With ωB97M-V//ωB97X-D3(BJ), we obtain for the gas-phase insertion Pt(CH3)2(CO)2 + SiF2 → Pt(SiF2CH3)(CH3)(CO)2 a Eckart tunneling factor at the highest transition state (100 °C) of 1.1, a Eckart tunneling factor at the highest transition state (200 °C) of 1, a Eckart tunneling factor at the highest transition state (300 °C) of 1 and a Eckart tunneling factor at the highest transition state (400 °C) of 1.

Calculations on gas-phase ligand exchange between SiHCl2CH2CH3 and Zn(C2H5)2 to form SiHCl(CH2CH3)2 and Zn(C2H5)Cl with ωB97M-V//ωB97X-D3(BJ) yield a Eckart tunneling factor at the highest transition state (100 °C) of 1, a Eckart tunneling factor at the highest transition state (200 °C) of 1, a Eckart tunneling factor at the highest transition state (300 °C) of 1 and a Eckart tunneling factor at the highest transition state (400 °C) of 1.

Calculations on the gas-phase oxidative addition Cu(hfac) + SiH2Cl2 → Cu(SiH2Cl)(hfac)Cl (hfac: hexafluoroacetylacetonate) with ωB97M-V//ωB97X-D3(BJ) yield a Eckart tunneling factor at the highest transition state (100 °C, triplet path) of 1, a Eckart tunneling factor at the highest transition state (200 °C, triplet path) of 1, a Eckart tunneling factor at the highest transition state (300 °C, triplet path) of 1 and a Eckart tunneling factor at the highest transition state (400 °C, triplet path) of 1.

Calculations on the gas-phase silylation Pt(MeCp)(CH3)3 + SiHCl3 → Pt(SiCl3)(MeCp)(CH3)2 + CH4 with ωB97M-V//ωB97X-D3(BJ) yield a Eckart tunneling factor at the highest transition state (100 °C) of 1.2, a Eckart tunneling factor at the highest transition state (200 °C) of 1.1, a Eckart tunneling factor at the highest transition state (300 °C) of 1.1 and a Eckart tunneling factor at the highest transition state (400 °C) of 1.1.

Calculations on the gas-phase silylation MoH2(EtCp)2 + SiH4 → MoH2(EtCp)(SiH3) + EtCpH (EtCpH: 1-ethylcyclopentadiene) with ωB97M-V//ωB97X-D3(BJ) yield a Eckart tunneling factor at the highest transition state (100 °C, singlet path) of 1, a Eckart tunneling factor at the highest transition state (200 °C, singlet path) of 1, a Eckart tunneling factor at the highest transition state (300 °C, singlet path) of 1 and a Eckart tunneling factor at the highest transition state (400 °C, singlet path) of 1.

With ωB97M-V//ωB97X-D3(BJ), we obtain for the gas-phase abstraction Mo((CH3)3CN)2Cl2 + OH → Mo(CH3C(CH2)(CH3)N)((CH3)3CN)Cl2 + H2O a Eckart tunneling factor at the highest transition state (100 °C) of 1, a Eckart tunneling factor at the highest transition state (200 °C) of 1, a Eckart tunneling factor at the highest transition state (300 °C) of 1 and a Eckart tunneling factor at the highest transition state (400 °C) of 1.

With ωB97M-V//ωB97X-D3(BJ), we obtain for the homogeneous gas-phase protolytic reaction between W(NH2)3F3 and NH3 producing W(NH2)4F2 and HF a Eckart tunneling factor at the highest transition state (100 °C) of 1.1, a Eckart tunneling factor at the highest transition state (200 °C) of 1.1, a Eckart tunneling factor at the highest transition state (300 °C) of 1 and a Eckart tunneling factor at the highest transition state (400 °C) of 1.

With ωB97M-V//ωB97X-D3(BJ), we obtain for the homogeneous gas-phase protolytic reaction between Sn(CH3O)2(CH3)2 and CH3OH producing Sn(CH3O)3(CH3) and CH4 a Eckart tunneling factor at the highest transition state (100 °C) of 4.1, a Eckart tunneling factor at the highest transition state (200 °C) of 2.2, a Eckart tunneling factor at the highest transition state (300 °C) of 1.7 and a Eckart tunneling factor at the highest transition state (400 °C) of 1.4.